Calculated properties

Formula & Symmetry & Case & Functional & Workfunction [eV] & experiment \\
\hline
Pd$_{6}$Ba$_{9}$O$_{2}$(0001) slab & R$\bar{3}$, No. 148 & - & PBEsol & 2.08 & - \\
Nb$_{2}$ScO$_{6}$(010) slab & P2$_{1}$/c, No. 14 & - & r2SCAN & 4.41 & - \\
Cu$_{4}$Te(0001) slab & P$\bar{3}$, No. 147 & - & r2SCAN & 4.69 & - \\
C40 vanadium disilicide(11$\bar{2}$1) slab & - & - & r2SCAN & 4.42 & VSi2 (P6222): work function 3.2 eV (298 K) \\
ThCr2Si2-type Ir$_{2}$LaSi$_{2}$(001) slab & - & a different cut & PBEsol & 2.44 & - \\
La$_{5}$Si$_{3}$(10$\bar{1}$2) slab & P6$_{3}$/mcm, No. 193 & - & r2SCAN & 2.90 & - \\
V5B12 & R-3m & (01-15) surface & r2SCAN & 5.06 & - \\
Rh3Pt8Ge & P-3m1 & (20-21) surface & r2SCAN & 5.45 & - \\
Zr$_{2}$ScC$_{2}$O$_{2}$(11$\bar{2}$6) slab & R$\bar{3}$m, No. 166 & - & r2SCAN & 2.51 & - \\
Al$_{2}$BeCo$_{3}$(10$\bar{1}$3) slab & P$\bar{3}$m1, No. 164 & spin-paired calculation & r2SCAN & 4.74 & - \\
Zr4MoC2N2 & I4/mmm & (001) surface & r2SCAN & 2.38 & - \\
YPt5Si & P4/mmm & (112) surface & r2SCAN & 4.81 & - \\
Pd5Au4In & Cmmm & (131) surface & r2SCAN & 4.90 & - \\
Zr$_{2}$HfGe(211) slab & P4$_{2}$/n, No. 86 & - & PBEsol & 4.09 & - \\
InOs$_{3}$Sc$_{4}$(010) slab & Cmmm, No. 65 & - & r2SCAN & 3.93 & - \\
ZnCu$_{2}$LaSr$_{2}$Si$_{3}$(011) slab & Cmcm, No. 63 & - & LDA & 3.63 & - \\